First-principles data

hafnium(0001)/tantalum hemicarbide (011̄1) (anti-CdI2 structure) interface
functional: r2SCAN+rVV10
work of separation: 4.24 J/m²
work of adhesion (at most twice the metal's surface energy): 4.24 J/m²
contact angle: 17.1 degrees
spacing: 2.28 Å

sodium chloride (100)/trigonal praseodymium(III) oxide (0001) interface
functional: r2SCAN+rVV10
work of separation: 0.376 J/m²
shortest distance across: 2.40 Å
interface dipole: -0.542 eV

P42/mnm ZnSb2O6(100) on R-3c TeO3(10-11)
functional: r2SCAN+rVV10
work of separation: 2.11 J/m²
shortest distance across: 1.90 Å
interface dipole: -1.27 eV

magnesium bromide (0001)/potassium bismuth sulfide (101̄4) interface
functional: r2SCAN+rVV10
work of separation: 0.214 J/m²
shortest distance across: 3.43 Å
interface dipole: -0.0953 eV